With DFT (r2SCAN), we obtain for TbMo5ReSe2S6 [P1] an E_form of -1.02 eV/atom.

With revTPSS, we obtain for CrB-type manganese monoboride an E_form of -0.57 eV/atom. Experiment gives MnB (orthorhombic, Pnma) a formation enthalpy of -75.3 kJ/mol (298.15 K).

With r²SCAN+U, we obtain for Cu2CdO4 [I41/amd] an E_form of -0.78 eV/atom.

Calculations on YGe2 [No. 141] with DFT-PBEsol yield an E_form of -0.60 eV/atom.